Computed values

Formula	Space group	System	Theory	Remark	Heat of formation [eV per atom]
Y3Rh2Ni2Ge4	#71	-	DFT-PBE	-	-0.79
Hg5SSe2Te2	#44	-	DFT (LDA)	-	-0.18
ReSSe	-	sheet	DFT-r2SCAN	doubtful: it includes the strain energy of another functional's geometry	-0.34
A15 Nb3Ga	-	-	DFT-PBEsol	-	-0.21